{"compound": "monoclinic CsDyMo₂O₈", "space_group": "P2/c", "method": "DFT (r2SCAN)", "electric field gradient V_zz at Cs [×10²¹ V/m²]": 7.19, "asymmetry parameter of the electric field gradient at Cs": 0.40, "magnitude of the Cs quadrupole coupling constant [MHz]": 0.596, "frequency of the uppermost Cs NQR line [MHz]": 0.126, "electric field gradient V_zz at Mo [×10²¹ V/m²]": -8.09, "asymmetry parameter of the electric field gradient at Mo": 0.43}
{"compound": "YAuO2", "space_group": "R-3m", "method": "DFT (r2SCAN)", "electric field gradient V_zz at Y [×10²¹ V/m²]": 13.2, "asymmetry parameter of the electric field gradient at Y": 0.00, "electric field gradient V_zz at O [×10²¹ V/m²]": 8.55, "asymmetry parameter of the electric field gradient at O": 0.00, "magnitude of the O quadrupole coupling constant [MHz]": 5.29, "frequency of the uppermost O NQR line [MHz]": 1.59}
{"compound": "tetragonal CuFeAlS₄", "space_group": "P4₁22", "method": "DFT (r2SCAN)", "electric field gradient V_zz at Cu [×10²¹ V/m²]": 1.65, "asymmetry parameter of the electric field gradient at Cu": 0.79, "magnitude of the Cu quadrupole coupling constant [MHz]": 8.75, "frequency of the uppermost Cu NQR line [MHz]": 4.81, "electric field gradient V_zz at Fe [×10²¹ V/m²]": 12.6, "asymmetry parameter of the electric field gradient at Fe": 0.43}
{"compound": "orthorhombic Sr₃Ag₂Au₃", "space_group": "Cmcm", "method": "DFT (r2SCAN)", "electric field gradient V_zz at Ag [×10²¹ V/m²]": 6.09, "asymmetry parameter of the electric field gradient at Ag": 0.02}
{"compound": "tetragonal Ba₂PtSbN", "space_group": "P4/mmm", "method": "r2SCAN+rVV10", "electric field gradient V_zz at Ba [×10²¹ V/m²]": 12.2, "asymmetry parameter of the electric field gradient at Ba": 0.08, "magnitude of the Ba quadrupole coupling constant [MHz]": 69.8, "frequency of the uppermost Ba NQR line [MHz]": 34.9, "electric field gradient V_zz at Sb [×10²¹ V/m²]": 36.0, "asymmetry parameter of the electric field gradient at Sb": 0.00}
{"compound": "tetragonal TaFeIr₂", "space_group": "P4/mmm", "method": "DFT (r2SCAN)", "electric field gradient V_zz at Ta [×10²¹ V/m²]": -5.62, "asymmetry parameter of the electric field gradient at Ta": 0.00, "magnitude of the Ta quadrupole coupling constant [MHz]": 431, "frequency of the uppermost Ta NQR line [MHz]": 92.4, "electric field gradient V_zz at Fe [×10²¹ V/m²]": 8.63, "asymmetry parameter of the electric field gradient at Fe": 0.00}
{"compound": "Ir4Al", "space_group": "I4/m", "method": "DFT (r2SCAN)", "electric field gradient V_zz at Al [×10²¹ V/m²]": 0.37, "asymmetry parameter of the electric field gradient at Al": 0.00, "magnitude of the Al quadrupole coupling constant [MHz]": 1.32, "frequency of the uppermost Al NQR line [MHz]": 0.397}
{"compound": "monoclinic Ag₂MgP₂S₆", "space_group": "C2/c", "method": "r2SCAN+rVV10", "electric field gradient V_zz at Ag [×10²¹ V/m²]": 13.5, "asymmetry parameter of the electric field gradient at Ag": 0.03, "electric field gradient V_zz at Mg [×10²¹ V/m²]": -0.55, "asymmetry parameter of the electric field gradient at Mg": 0.95, "magnitude of the Mg quadrupole coupling constant [MHz]": 2.67, "frequency of the uppermost Mg NQR line [MHz]": 0.712}
{"compound": "monoclinic Gd(SO₄)(OH)", "space_group": "P2₁/c", "method": "DFT (r2SCAN)", "electric field gradient V_zz at Gd [×10²¹ V/m²]": 9.73, "asymmetry parameter of the electric field gradient at Gd": 0.83, "magnitude of the Gd quadrupole coupling constant [MHz]": 299, "frequency of the uppermost Gd NQR line [MHz]": 166, "electric field gradient V_zz at H [×10²¹ V/m²]": 4.05, "asymmetry parameter of the electric field gradient at H": 0.02}
{"compound": "orthorhombic Ni₂InAs", "space_group": "Pbcm", "method": "DFT (r2SCAN)", "electric field gradient V_zz at In [×10²¹ V/m²]": -8.16, "asymmetry parameter of the electric field gradient at In": 0.23, "magnitude of the In quadrupole coupling constant [MHz]": 152, "frequency of the uppermost In NQR line [MHz]": 25.3, "electric field gradient V_zz at As [×10²¹ V/m²]": -5.39, "asymmetry parameter of the electric field gradient at As": 0.44}
{"compound": "orthorhombic BaLaAuO₃", "space_group": "Cmcm", "method": "DFT (r2SCAN)", "electric field gradient V_zz at Ba [×10²¹ V/m²]": -4.12, "asymmetry parameter of the electric field gradient at Ba": 0.18, "magnitude of the Ba quadrupole coupling constant [MHz]": 23.5, "frequency of the uppermost Ba NQR line [MHz]": 11.8, "electric field gradient V_zz at La [×10²¹ V/m²]": 21.8, "asymmetry parameter of the electric field gradient at La": 0.55}
{"compound": "orthorhombic SrCa₂RhO₅", "space_group": "Immm", "method": "DFT (r2SCAN)", "electric field gradient V_zz at Sr [×10²¹ V/m²]": 4.36, "asymmetry parameter of the electric field gradient at Sr": 0.77, "magnitude of the Sr quadrupole coupling constant [MHz]": 32.1, "frequency of the uppermost Sr NQR line [MHz]": 5.09, "electric field gradient V_zz at Ca [×10²¹ V/m²]": 1.80, "asymmetry parameter of the electric field gradient at Ca": 0.93}
{"compound": "orthorhombic Sc₂ZnB₆", "space_group": "Pbam", "method": "DFT (r2SCAN)", "electric field gradient V_zz at Zn [×10²¹ V/m²]": 1.83, "asymmetry parameter of the electric field gradient at Zn": 0.48, "magnitude of the Zn quadrupole coupling constant [MHz]": 5.40, "frequency of the uppermost Zn NQR line [MHz]": 1.56}
{"compound": "orthorhombic CaLa₃VO₈", "space_group": "Cmcm", "method": "DFT (r2SCAN)", "electric field gradient V_zz at Ca [×10²¹ V/m²]": -1.32, "asymmetry parameter of the electric field gradient at Ca": 0.25, "magnitude of the Ca quadrupole coupling constant [MHz]": 1.30, "frequency of the uppermost Ca NQR line [MHz]": 0.277, "electric field gradient V_zz at V [×10²¹ V/m²]": 2.84, "asymmetry parameter of the electric field gradient at V": 0.39}
{"compound": "CsAgBi2O4", "space_group": "C2/m", "method": "r2SCAN+rVV10", "electric field gradient V_zz at Cs [×10²¹ V/m²]": -22.1, "asymmetry parameter of the electric field gradient at Cs": 0.03, "magnitude of the Cs quadrupole coupling constant [MHz]": 1.83, "frequency of the uppermost Cs NQR line [MHz]": 0.392, "electric field gradient V_zz at Ag [×10²¹ V/m²]": -27.2, "asymmetry parameter of the electric field gradient at Ag": 0.04}
{"compound": "Cu5Au2Ge", "space_group": "I4/mmm", "method": "DFT (r2SCAN)", "electric field gradient V_zz at Ge [×10²¹ V/m²]": 2.58, "asymmetry parameter of the electric field gradient at Ge": 0.00, "magnitude of the Ge quadrupole coupling constant [MHz]": 12.2, "frequency of the uppermost Ge NQR line [MHz]": 2.04}